We ran r2SCAN+rVV10 on Mn(OH)3 in Cc and found that its volume is 8 Å³ per atom.
When H3B7O9 in P1 is calculated with PBE, the calculated band gap is 5.8 eV.
When LaMg3P3 in P63/mmc is calculated with r²SCAN, the formation energy is -1.1 eV per atom.
We ran r2SCAN+rVV10 on Ti3C2F2 in P-3m1 and found that its net magnetic moment is 0.0 μB per atom.